Computed values

RPBE//rev-vdW-DF2 run on the reaction HCOOH* → COOH* + H* on Ru(0001) precovered with 11.8 O per nm², 1.02 nm² cell finished: activation energy of the reverse reaction from the separately adsorbed products = 0.77 eV, TS energy vs. gas-phase reactant = 1.52 eV, transition-state energy relative to that on the clean surface, both referenced to the gas phase = 1.16 eV
r²SCAN+rVV10//rev-vdW-DF2 run on reaction Al(CH3)3* → Al(CH3)2* + CH3* on Al-terminated θ-CuAl2(001) precovered with 15.7 Al per nm², 1.46 nm² cell (remark: the same calculation in rev-vdW-DF2 missed its lab check on clean surfaces' barriers; the surface itself rearranges) finished: activation energy of the reverse reaction from the separately adsorbed products = 0.28 eV, TS energy vs. gas-phase reactant = -1.13 eV, transition-state energy relative to that on the clean surface, both referenced to the gas phase = -0.09 eV
RPBE//rev-vdW-DF2 run on surface reaction BH3_ads → BH2_ads + H_ads on Mo(110) with 10.7 × 10¹⁴ cm⁻² of preadsorbed O, 1.12 nm² cell (remark: the layer rearranges into a higher form than its reference, and a lower one may exist; the layer rearranges into a lower form than its reference; the layer has a lower arrangement that the search missed; the barrier may be far too high, as the path may not begin at the reactant's lowest pose; the barrier may be too low, as DFT didn't follow the whole path) finished: activation energy of the reverse reaction from the separately adsorbed products = 1.25 eV
RPBE//rev-vdW-DF2 run on Langmuir–Hinshelwood step Si2H6* + Cl* → SiH3SiH2* + HCl* on the (111) surface of Rh precovered with 6.0 Cl per nm², 1.01 nm² cell (remark: a bond is so stretched that an adsorbate may be little more than its pieces; an adsorbed state may be short-lived; the path may rise further; only an estimate, as no saddle converged) finished: activation energy of the reverse reaction from the separately adsorbed products = 2.29 eV
rev-vdW-DF2 run on N2_ads → 2 N_ads on MoSi2(112) (tetragonal, Si-terminated, N precoverage 9.7 nm⁻²), 1.24 nm² cell (remark: this method missed its lab check on clean surfaces' barriers; the surface itself rearranges; the layer rearranges into a lower form than its reference; the layer has a lower arrangement that the search missed; may include a further rebuilding of the surface) finished: activation energy of the reverse reaction from the separately adsorbed products = 1.82 eV
r²SCAN+rVV10//rev-vdW-DF2 run on the reaction SiH2Cl2* → SiHCl2* + H* on Si-terminated C54-TiSi2(111) precovered with 3.7 N(CH3)2 per nm², 1.36 nm² cell (remark: the same calculation in rev-vdW-DF2 missed its lab check on clean surfaces' barriers; the layer rearranges into a higher form than its reference, and a lower one may exist) finished: activation energy of the reverse reaction from the separately adsorbed products = 0.92 eV, TS energy vs. gas-phase reactant = 0.08 eV
RPBE//rev-vdW-DF2 run on reaction Si3H8* → SiH3SiHSiH3* + H* on Si-terminated CoSi2(111) precovered with 6.3 CH2CHCH2 per nm², 1.12 nm² cell (remark: the surface itself rearranges; an adsorbed state may be short-lived; the search may have missed a lower arrangement of the layer; the barrier may be too low, as DFT didn't follow the whole path) finished: activation energy of the reverse reaction from the separately adsorbed products = 1.40 eV
rev-vdW-DF2 run on AlH(CH3)2* → AlH(CH3)* + CH3* on the Al/Ni-terminated NiAl(110) surface with 12.8 preadsorbed Al atoms/nm², 0.94 nm² cell (remark: this method missed its lab check on clean surfaces' barriers; an adsorbed state may be short-lived; the surface itself rearranges) finished: activation energy of the reverse reaction from the separately adsorbed products = 0.23 eV